| Compound | Symmetry | Case | Theory | Result |
|---|---|---|---|---|
| Hg3BeS4 | No. 121 | - | DFT (PBEsol) | computed band gap 0.43 eV |
| BaVNiP2 | I-4m2 | +2% biaxial strain in the (001) plane, other dimensions held | DFT (PBEsol) | magnetic moment 0.19 μB/atom |
| NbCoGe | Pnma | - | DFT (PBEsol) | volume 13.8 Å³/atom |
| PdCo4Fe | No. 156 | - | SCAN+rVV10 | density of states within about 0.2 eV of the Fermi level 0.669 states/eV per atom; spin polarisation near the Fermi level -58.74 %; largest spin moment on one atom 2.867 μB |
| KCdCrBr6 | P312 | +1% biaxial strain in the (0001) plane | DFT (r2SCAN) | largest spin moment on one atom 3.040 μB; energy relative to the unstrained cell 0.793 meV/atom; mean in-plane stress, positive in tension 0.412 GPa |
| ordered Ga0.6Al0.4P0.8Sb0.2 | No. 44 | biaxially strained by +4.5% in the (001) plane | GW (G0W0 from r2SCAN) | computed smallest direct gap 1.344 eV |
| CrCsTe2 | No. 160 | at 0.5 gigapascals | DFT (PBEsol) | change in volume -1.315 % |
| Ga2BN3 | No. 44 | at 5 gigapascals | DFT (r2SCAN) | hole mass (harmonic mean over directions) 0.493 m_e |
| La8P3NS3 | No. 166 | - | PET-OMat-S (machine-learned potential) | bulk modulus 69 GPa |
| ordered NbS0.5Se1.5 | No. 156 | - | DFT (LDA) | density of states within about 0.2 eV of the Fermi level 0.930 states/eV per atom |
| MgCd3Se4 | R3m | - | DFT (r2SCAN) | hole mass (harmonic mean over directions) 0.320 m_e |
| YSiGe | No. 194 | - | DFT (r2SCAN) | volume 20.4 Å³/atom |
| stannite-type HgCu2GeS4 | - | biaxially strained by +2% in the (100) plane, cell otherwise fixed | r2SCAN+D3(BJ)-ATM+SOC | energy relative to the unstrained cell 7.938 meV/atom; mean in-plane stress, positive in tension 3.103 GPa |
| Cd6PbZn3S2Te8 | No. 1 | - | MACE-MPA-0 (machine-learned potential) | volume 33.1 Å³/atom |
| Co5Zr | No. 216 | - | DFT (r2SCAN) | density 8.449 g/cm³; mean distance to the nearest neighbour 2.509 Å; lattice constant a 6.719 Å; mean distance from the Zr site to its 16 nearest neighbours 2.817 Å |
| Zr3Co4Ge4 | Immm | - | DFT (PBEsol) | volume 14.5 Å³/atom |